Simulation summary

* Zr5Sb4 (space group P63/mcm): r²SCAN volume per atom 22 Å³ per atom
* TaCo4Be3 (space group P4/mmm), (113) surface, no spin: r²SCAN vacuum work function 4.6 eV
* (100)-oriented Li3RhAl4 surface (space group #229): r²SCAN vacuum work function 2.9 eV
* MgMo2O4 (space group Fd-3m): r²SCANh magnetic moment 0.0 μB/atom
* Ti3NbC4 (space group #65): the RPA on formation and cohesion (on r²SCAN's orbitals) RPA atomization energy per atom 7.03 eV/atom
* Ba2CeTa2N6 (space group I4/mmm): r²SCAN E_form -1.5 eV/atom
* ordered CdTe0.25Se0.75 (space group #215): HSE06+D3 HSE06 bulk modulus 54 GPa, G_HSE06 15 GPa, Young's modulus E from the HSE06 hybrid functional 41 GPa, K/G 3.66, G_min 8.3 GPa
* HfGeTe4 (space group Cmc21): rev-vdW-DF2 magnetic moment 0.0 μB/atom